chlorinated α-Al<sub>2</sub>O<sub>3</sub>(0001), with 5.1 terminal Cl and 5.1 bridging OH per nm², surface O atom (bonded to 3 Al, and to Zn of the adsorbate; 2.7 Å below the adsorbate-free surface's top heavy atom; one of 2 alike) beside the adsorbed product of the step O-H* + ZnEt2 → O-ZnEt* + C2H6, coverage 0.73 × 10¹⁴ cm⁻² by r2SCAN+rVV10 (remark: the product may have lower forms) -> shortest bond length O-Al 1.79 Å, longest bond length O-Al 1.98 Å, bond length O-Zn (to the adsorbate) 2.14 Å
the gas-phase protolysis Si(OCH3)4 + HI → SiI(OCH3)3 + CH3OH by ωB97X-D3(BJ) -> Si-O distance (reacting bond in the first reactant) 1.63 Å, Si-O Mayer bond order (reacting bond in the first reactant) 1.21, Hirshfeld charge on the Si in the first reactant 0.55 e, H-I distance (reacting bond in the second reactant) 1.61 Å, H-I Mayer bond order (reacting bond in the second reactant) 0.99
interstitial O in amorphous Ga-Zn oxide (Ga:Zn = 1:2), mean over sites by DD-PBE0 + transition-state theory with r2SCAN prefactors (remark: a learned potential made the glass; not checked against measurements; it may sooner change its charge at most sites; a lower hop is often missed) -> log10 of the lowest-barrier hop's rate per second (charge 0, the O-O bond passes to another pair of O, at 100 °C) -8.9, log10 of the lowest-barrier hop's rate per second (charge 0, the O-O bond passes to another pair of O, at 250 °C) -2.6, log10 of the lowest-barrier hop's rate per second (charge 0, the O-O bond passes to another pair of O, at 400 °C) 0.9
gaseous AlMe(SMe), name: (methanethiolato)(methyl)aluminium by binary-encounter-Bethe (BEB) theory on Hartree-Fock orbitals with an ωB97M-V threshold (remark: this method missed its lab check) -> peak total electron-impact ionization cross section 13.3 Å²
adsorbate-free Al(111) surface, ordered monolayer of C6H6O (R-OH → RO* + ½ H2, R = phenyl), 1-molecule cell, 3.63 molecules/nm² by optB88-vdW on rev-vdW-DF2 geometries (remark: not checked against measurements; noisy by about 0.05 eV) -> work function of the uncoated surface 4.23 eV
YAG (Al<sub>5</sub>O<sub>12</sub>Y<sub>3</sub>), aluminum-site cobalt, Wyckoff 16a site, 6-fold coordinated by O, mean neighbour distance 1.92 Å by DFT (r2SCAN) -> distance from the Co atom to its nearest neighbour, O (charge +1) 1.88 Å, displacement of the Co atom from the lattice site (charge +1) 0.00 Å, distance from the Co atom to its nearest neighbour, O (charge -1) 2.07 Å, displacement of the Co atom from the lattice site (charge -1) 0.00 Å, distance from the Co atom to its nearest neighbour, O (charge -2) 2.17 Å, displacement of the Co atom from the lattice site (charge -2) 0.01 Å
a shorted capacitor of polar (Pca21) HfO2 (001) between Mo(110) electrodes, 8 cation planes thick, bcc Mo strained to fit the film, abrupt single-domain model, polarization counted from cubic fluorite, with 1/2 O added for each outermost cation at its top interface, at the top electrode by TASK on r2SCAN+rVV10 geometries (remark: the same calculation in r2SCAN+rVV10 missed its lab check; includes any change in the interface's bonding) -> change in the electron barrier on polarization switching (pointing away from the electrode minus toward it) 0.16 eV
zircon-type HfO<sub>4</sub>Si, hafnium-site vanadium, total spin moment of 0 μB in the +1 charge state and 1 μB in the 0 charge state by HISS (remark: such values missed their lab check) -> vertical emission energy if radiative (electron capture at charge +1) 6.19 eV, vertical photoionization energy (electron release from charge 0) 8.03 eV, vertical emission energy if radiative (hole capture at charge 0) 0.18 eV, vertical photoionization energy (hole release from charge +1) 2.01 eV